Simulation summary

Formula; Space group; Method; Remark; ω_max(Γ) [cm-1]
Ti6CoCu5; Cmm2; EAM (force field); without LO-TO splitting; 280